First-principles data

Ta₂ZnN in #164 / r2SCAN / density 13.33 g cm⁻³ / energy above the convex hull of competing phases 166 meV atom⁻¹ / cohesion energy 6.19 eV atom⁻¹ / DOS(EF) 0.26 per eV per atom